Simulation summary

In2La2BaO7 [P4_2/mnm], La_Ba / HSE06 hybrid DFT / (0/+) level relative to the valence band maximum 4.07 eV / (0/+) level's depth below the conduction band minimum 0.01 eV
antifluorite Na2S [Fm-3m], Ni_Na / r²SCAN with HSE06 band edges / 300 K emission peak width (FWHM) for capture of a VBM hole by the 0 charge state 0.50 eV
Ga4AgCu [P4/mmm], (001)-oriented surface, top layer a half-occupied layer of Ag, then 2 Ga / r2SCAN meta-GGA / isotropic surface stress f (tensile positive) -0.7 N/m
ordered CdTe0.875Se0.125 [F-43m], H_i / HSE06 hybrid DFT (remark: further charges may be stable) / (-/+) level relative to the valence band maximum 1.30 eV / (-/+) level's depth below the conduction band minimum 0.10 eV
Bi2Ge2Se5 [P-3m1] / HSE06 hybrid DFT / calculated monolayer bandgap E_g 1.07 eV
NiSb2F8 [C2/c], (110)-oriented surface, top layer 2 F, then Sb, from the bulk band edges / r²SCAN+U / E_vac − E_CBM 3.9 eV
ZrBaO3 [R-3c], Zr_i / HSE06 hybrid DFT / (-/0) level relative to the valence band maximum 4.36 eV / (-/0) level's depth below the conduction band minimum 0.34 eV
CrB-type YSi, neutral V_Si, Si-rich limit / r2SCAN meta-GGA / E_f (unrelaxed) 2.75 eV
ordered In1.75Ga0.25O3 [C2/c], Mg_In, 4a site at (0, 0, 0) / r²SCAN with HSE06 band edges (remark: further charges may be stable) / emission FWHM at room temperature for electron capture in charge state 0 0.53 eV
sapphire (Al2O3), La_Al–C_Al complex / HSE06 hybrid DFT (remark: C_Al–La_Al(-3) has rearranged away from the named sites; the host may rearrange around C_Al(-3)) / E_bind (positive = bound) for C_Al[3-] + La_Al[0] ⇌ (C_Al-La_Al)[3-] 0.92 eV
MoWTe2Se2 [P-6m2], H_i, growth conditions most conducive to defect formation / r²SCAN+rVV10 with HSE06 band edges / energy of defect formation with the Fermi level at the gap centre 0.82 eV
AlInCaS4 [Cmcm], (001)-oriented surface, top layer a half-occupied layer of Ca, then S / r2SCAN meta-GGA / specific surface energy 0.6 J/m^2